| Formula | System | Functional | Remark | Result |
|---|---|---|---|---|
| hydroxylated w-ZnO(0001) with a bridging OH coverage of 5.6 nm⁻² | surface O atom (bonded to H and Zn, and to Si of the adsorbate; donating an H bond to O; 0.6 Å above the adsorbate-free surface's top heavy atom) beside intact adsorbed SiH2I2, θ = 0.92 nm⁻² | r2SCAN on r2SCAN+rVV10 geometries | the slab has an unscreened polarization field; at best metastable, as a reacted form is lower; a bond of the surface opens | Bader charge of O (ground state) -1.49 e; Bader charge of O (with the core hole, counting its charge) -0.92 e |
| surface-hydroxylated m-HfO₂(-111) (2.3 OH_t and 2.3 OH_br per nm²) | surface O atom (bonded to 2 Hf; accepting an H bond from N; 0.7 Å below the adsorbate-free surface's top heavy atom) beside reacted Ta(NtBu)(NEt2)3 (turned into C16H40N4Ta (with H from the slab, on O)), θ = 0.57 nm⁻² | r2SCAN on r2SCAN+rVV10 geometries | other products may be lower | Bader charge of O (ground state) -1.24 e; Bader charge of O (with the core hole, counting its charge) -0.75 e |
| α-cristobalite SiO₂(101) surface with 4.9 single silanol groups per nm² | surface O atom (bonded to H and Si, and to In of the adsorbate; donating an H bond to O; 0.3 Å below the adsorbate-free surface's top heavy atom) beside intact adsorbed InMe2Cl, θ = 0.61 nm⁻² | r2SCAN on r2SCAN+rVV10 geometries | - | Bader charge of O (ground state) -1.49 e; Bader charge of O (with the core hole, counting its charge) -0.90 e |
| hydroxylated hexagonal La₂O₃(0001) (10.0 OH/nm²) | surface O atom (bonded to 2 H and La; donating 2 H bonds to O; 0.5 Å above the adsorbate-free surface's top heavy atom) beside reacted acetylacetone (enol) (split into C5H7O2 (on La) and H (on O)), θ = 0.83 nm⁻² | r2SCAN on r2SCAN+rVV10 geometries | one of several forms of this termination; the surface is metastable, as it has a lower form; other products may be lower | Bader charge of O (ground state) -1.35 e |